{"formula": "4H-SiC", "case": "boron-magnesium pair (BC–MgSi), kk configuration on the C and Si sublattices, M = 2 μ_B (q = +1) and 1 μ_B (q = 0), metastable structure at q = 0", "xc": "r²SCAN", "remark": "one charge is never the lowest (negative U); such values missed their lab check", "Franck–Condon shift d_FC in charge state +1, from the geometry of charge state 0 [eV]": 0.35, "electron–phonon coupling strength (Huang–Rhys factor) in charge state +1, from the geometry of charge state 0": 6.3, "ħω_eff, charge state q = +1, along the +1/0 configuration coordinate [meV]": 48, "Franck–Condon shift d_FC in charge state 0, from the geometry of charge state +1 [eV]": 0.32, "electron–phonon coupling strength (Huang–Rhys factor) in charge state 0, from the geometry of charge state +1": 5.8, "ħω_eff, charge state q = 0, along the +1/0 configuration coordinate [meV]": 46}
{"formula": "sapphire (Al2O3)", "case": "nitrogen interstitial (N_i), spin-polarized, total moment 1 μB at charge state +2 and 2 μB at charge state +1", "xc": "HISS", "remark": "the same atoms are lower as another defect; a lower electronic state was found; such values missed their lab check", "Franck–Condon shift d_FC in charge state +2, from the geometry of charge state +1 [eV]": 2.96, "Franck–Condon shift d_FC in charge state +1, from the geometry of charge state +2 [eV]": 6.16}
{"formula": "HfZrO4", "sg": "Pc, monoclinic", "case": "nitrogen interstitial (N_i), spin-polarized, total moment 0 μB at charge state -1 and 1 μB at charge state -2", "xc": "DD-r2SCAN", "remark": "one charge is never the lowest (negative U); such values missed their lab check", "Franck–Condon shift d_FC in charge state -1, from the geometry of charge state -2 [eV]": 3.06, "electron–phonon coupling strength (Huang–Rhys factor) in charge state -1, from the geometry of charge state -2": 48, "ħω_eff, charge state q = -1, along the -1/-2 configuration coordinate [meV]": 62, "ħω_eff, charge state q = -2, along the -1/-2 configuration coordinate [meV]": 45}
{"formula": "monoclinic HfO2", "sg": "P21/c, monoclinic", "case": "tungsten interstitial (W_i), spin-polarized, total moment 0 μB at charge state +4 and 1 μB at charge state +3", "xc": "r²SCAN", "remark": "the spin is unsure; a lower electronic state was found; such values missed their lab check", "Franck–Condon shift d_FC in charge state +4, from the geometry of charge state +3 [eV]": 0.93, "electron–phonon coupling strength (Huang–Rhys factor) in charge state +4, from the geometry of charge state +3": 24, "ħω_eff, charge state q = +4, along the +4/+3 configuration coordinate [meV]": 31, "Franck–Condon shift d_FC in charge state +3, from the geometry of charge state +4 [eV]": 0.93, "electron–phonon coupling strength (Huang–Rhys factor) in charge state +3, from the geometry of charge state +4": 25, "ħω_eff, charge state q = +3, along the +4/+3 configuration coordinate [meV]": 30}
{"formula": "Si", "case": "gold-tin pair (AuSi–SnSi), spin-polarized, total moment 1 μB at charge state 0 and 0 μB at charge state -1", "xc": "HSE", "remark": "such values missed their lab check", "Franck–Condon shift d_FC in charge state 0, from the geometry of charge state -1 [eV]": 0.14, "electron–phonon coupling strength (Huang–Rhys factor) in charge state 0, from the geometry of charge state -1": 10, "ħω_eff, charge state q = 0, along the 0/-1 configuration coordinate [meV]": 14, "Franck–Condon shift d_FC in charge state -1, from the geometry of charge state 0 [eV]": 0.14, "electron–phonon coupling strength (Huang–Rhys factor) in charge state -1, from the geometry of charge state 0": 10, "ħω_eff, charge state q = -1, along the 0/-1 configuration coordinate [meV]": 14}
{"formula": "c-In2O3", "case": "fluorine-vacancy pair (FO–VIn), at the In site with 6 O neighbors (average distance 2.19 Å), spin moment 2 μB in the +2 charge state and 1 μB in the +1 charge state", "xc": "HISS", "remark": "the same atoms are lower as another defect; such values missed their lab check", "Franck–Condon shift d_FC in charge state +2, from the geometry of charge state +1 [eV]": 1.20, "electron–phonon coupling strength (Huang–Rhys factor) in charge state +2, from the geometry of charge state +1": 37, "ħω_eff, charge state q = +2, along the +2/+1 configuration coordinate [meV]": 29, "Franck–Condon shift d_FC in charge state +1, from the geometry of charge state +2 [eV]": 1.26, "electron–phonon coupling strength (Huang–Rhys factor) in charge state +1, from the geometry of charge state +2": 36, "ħω_eff, charge state q = +1, along the +2/+1 configuration coordinate [meV]": 32}
{"formula": "β-Ga2O3", "sg": "C2/m", "case": "K on Ga's site, on the Ga site with 4 O neighbours at a mean 1.84 Å, net spin 4 μB at charge +2 and 3 μB at charge +1, in a metastable form at charge +1", "xc": "HSE", "remark": "the same atoms are lower as another defect; the spin is unsure; from an extrapolated curve; such values missed their lab check", "Franck–Condon shift d_FC in charge state +2, from the geometry of charge state +1 [eV]": 1.06, "electron–phonon coupling strength (Huang–Rhys factor) in charge state +2, from the geometry of charge state +1": 28}